Formula  Space group  Case  Functional  Remark  Result
rhombohedral SiTe (silicon monotelluride)  R-3m  two-dimensional crystal, number of layers: 1  LDA  -  density of electronic states g(E) within roughly 0.2 eV on either side of the Fermi level 0.158 states/eV per atom
tetragonal Ta<sub>2</sub>Ru<sub>3</sub>Al  P4/mmm  (101) surface plane, thickness t = 5.9 Å  r2SCAN  -  density of electronic states g(E) within roughly 0.2 eV on either side of the Fermi level 0.717 states/eV per atom
rhombohedral MgHfSn<sub>2</sub>  R-3m  (11-20) surface plane, thickness t = 8.3 Å  MVS  -  density of electronic states g(E) within roughly 0.2 eV on either side of the Fermi level 0.428 states/eV per atom
SrLaAgIn  -  thin film exposing the (110) face, thickness ≈ 8 Å, Zn substituted for the outermost In  r2SCAN  -  density of electronic states g(E) within roughly 0.2 eV on either side of the Fermi level 0.835 states/eV per atom
ZrPt7Si2  I4/mmm  (100) surface, 4.0 Å film  r2SCAN  -  density of electronic states g(E) within roughly 0.2 eV on either side of the Fermi level 0.612 states/eV per atom
C14 CeOs2  P63/mmc  (10-10) surface, 4.6 Å film  PBEsol  -  density of electronic states g(E) within roughly 0.2 eV on either side of the Fermi level 2.623 states/eV per atom
trigonal PdNiSn<sub>2</sub>  P-3m1  (11-20) surface plane, thickness t = 8.0 Å  r2SCAN  -  density of electronic states g(E) within roughly 0.2 eV on either side of the Fermi level 0.599 states/eV per atom
MoP  -  (110) film, about 8 Å thick, with N for the outermost P  PBEsol  -  density of electronic states g(E) within roughly 0.2 eV on either side of the Fermi level 0.768 states/eV per atom
orthorhombic MoRhP  Pnma  (010) surface plane, thickness t = 5.8 Å  PBEsol  -  density of electronic states g(E) within roughly 0.2 eV on either side of the Fermi level 0.762 states/eV per atom
orthorhombic TiTe<sub>5</sub>  Cmcm  two-dimensional crystal, layer count 2  r2SCAN  -  density of electronic states g(E) within roughly 0.2 eV on either side of the Fermi level 0.116 states/eV per atom
HfTa2Se6  C2/m  sheet, 2 layers  r²SCAN+D3(BJ)  -  density of electronic states g(E) within roughly 0.2 eV on either side of the Fermi level 0.490 states/eV per atom
tetragonal Zr<sub>5</sub>Se<sub>4</sub>  I4/m  (001) surface plane, thickness t = 5.4 Å  r2SCAN  -  density of electronic states g(E) within roughly 0.2 eV on either side of the Fermi level 0.649 states/eV per atom
cubic EuHg  Pm-3m  (110) surface plane, thickness t = 10.7 Å  BEEF-vdW  doubtful  density of electronic states g(E) within roughly 0.2 eV on either side of the Fermi level 1.016 states/eV per atom
tetragonal ScV<sub>4</sub>Ru<sub>5</sub>  P4/mmm  (110) surface plane, thickness t = 4.2 Å  PBEsol  -  density of electronic states g(E) within roughly 0.2 eV on either side of the Fermi level 0.937 states/eV per atom
tetragonal Mg<sub>4</sub>ScSe<sub>5</sub>  I4/mmm  -  HSE06  -  density of electronic states g(E) within roughly 0.2 eV on either side of the Fermi level 0.196 states/eV per atom
rhombohedral RuNi<sub>2</sub>Cu<sub>2</sub>  R-3m  (11-20) surface plane, thickness t = 7.7 Å  HSE06  -  density of electronic states g(E) within roughly 0.2 eV on either side of the Fermi level 0.456 states/eV per atom
hexagonal AmCl<sub>3</sub> (americium(III) chloride)  P6<sub>3</sub>/m  (0001) surface plane, thickness t = 6.2 Å  LDA+U  doubtful  density of electronic states g(E) within roughly 0.2 eV on either side of the Fermi level 0.469 states/eV per atom; spin polarisation in the vicinity of the Fermi level 99.89 %
cubic NbMnIrAl  F-43m  (110) surface plane, thickness t = 4.3 Å  PBEsol  -  density of electronic states g(E) within roughly 0.2 eV on either side of the Fermi level 1.023 states/eV per atom; spin polarisation in the vicinity of the Fermi level -32.69 %; largest local spin magnetic moment μ<sub>spin</sub> 2.443 μ_B
hexagonal Rh<sub>3</sub>Pt  P6<sub>3</sub>/mmc  (0001) surface plane, thickness t = 4.4 Å  LDA  doubtful  density of electronic states g(E) within roughly 0.2 eV on either side of the Fermi level 1.762 states/eV per atom
Hf2TaS3Se3  R3  -  rVV10  -  density of electronic states g(E) within roughly 0.2 eV on either side of the Fermi level 0.427 states/eV per atom
tetragonal MgTi<sub>2</sub>Ga<sub>2</sub>  P4/mbm  -  LDA  -  density of electronic states g(E) within roughly 0.2 eV on either side of the Fermi level 0.631 states/eV per atom
BaCu2Si  Pmmn  (100) surface, 8.3 Å film  GAM  doubtful  density of electronic states g(E) within roughly 0.2 eV on either side of the Fermi level 0.492 states/eV per atom
Fe5Pt2PdNi2  P4/mmm  (110) surface, 5.6 Å film  HSE06  -  density of electronic states g(E) within roughly 0.2 eV on either side of the Fermi level 0.356 states/eV per atom; largest local spin magnetic moment μ<sub>spin</sub> 3.546 μ_B
CoSn  -  thin film exposing the (10-10) face, slab thickness of about 10 Å  rev-vdW-DF2  -  density of electronic states g(E) within roughly 0.2 eV on either side of the Fermi level 1.095 states/eV per atom
tetragonal MnAl (manganese aluminum)  P4/mmm  (101) surface plane, thickness t = 8.5 Å  HISS  -  density of electronic states g(E) within roughly 0.2 eV on either side of the Fermi level 0.274 states/eV per atom; spin polarisation in the vicinity of the Fermi level -22.05 %; largest local spin magnetic moment μ<sub>spin</sub> 4.047 μ_B
orthorhombic Au<sub>8</sub>Ag<sub>3</sub>Ga<sub>2</sub>  Cmmm  (110) surface plane, thickness t = 20.9 Å  HSE06  -  density of electronic states g(E) within roughly 0.2 eV on either side of the Fermi level 0.222 states/eV per atom
RhPt<sub>2</sub>Bi<sub>4</sub>  -  thin film exposing the (001) face, thickness: approx. 12 Å, indexing: ordered cell, substitution: As for outermost Bi  PBEsol  -  density of electronic states g(E) within roughly 0.2 eV on either side of the Fermi level 0.530 states/eV per atom
tetragonal Pt<sub>4</sub>Ni<sub>3</sub>Sn  I4/mmm  (100) surface plane, thickness t = 9.7 Å  AM05  -  density of electronic states g(E) within roughly 0.2 eV on either side of the Fermi level 1.347 states/eV per atom; spin polarisation in the vicinity of the Fermi level -46.52 %; largest local spin magnetic moment μ<sub>spin</sub> 0.691 μ_B
monoclinic La<sub>2</sub>PtSi<sub>2</sub>  C2/m  (010) surface plane, thickness t = 8.6 Å  PBEsol  -  density of electronic states g(E) within roughly 0.2 eV on either side of the Fermi level 0.743 states/eV per atom
tetragonal Hf<sub>2</sub>Ti<sub>4</sub>In<sub>2</sub>C  I4/mmm  (101) surface plane, thickness t = 19.6 Å  vdW-DF3-opt2  -  density of electronic states g(E) within roughly 0.2 eV on either side of the Fermi level 1.081 states/eV per atom
Ni<sub>2</sub>Si (dinickel silicide)  -  thin film exposing the (100) face, thickness ≈ 8 Å, Co substituted for the outermost Ni  HISS  -  density of electronic states g(E) within roughly 0.2 eV on either side of the Fermi level 0.154 states/eV per atom; spin polarisation in the vicinity of the Fermi level 40.84 %; largest local spin magnetic moment μ<sub>spin</sub> 1.763 μ_B
Rh<sub>2</sub>CoSe<sub>6</sub>  -  thin film exposing the (100) face, roughly 9 angstroms thick, using the ordered phase's crystallographic axes  HSEsol+SOC  doubtful: the average over energy may be far from the value at the Fermi level itself, and can even change the other way  density of electronic states g(E) within roughly 0.2 eV on either side of the Fermi level 0.559 states/eV per atom